DFT results

1. SrNiZn2 [R3m]: r²SCAN nearest neighbours (Ni–Zn) 2.45 Å, nearest neighbours (Zn–Zn) 2.51 Å, nearest neighbours (Sr–Ni) 2.98 Å
2. body-centered cubic arsenic: r²SCAN nearest neighbours (As–As) 2.90 Å
3. Ti6Ir7Ga16 [Fm-3m, cubic]: r²SCAN nearest neighbours (Ir–Ga) 2.50 Å, nearest neighbours (Ti–Ga) 2.62 Å
4. C11H16O2 [P2_1, monoclinic]: r2SCAN+rVV10 nearest neighbours (C–H) 1.09 Å, nearest neighbours (C–O) 1.22 Å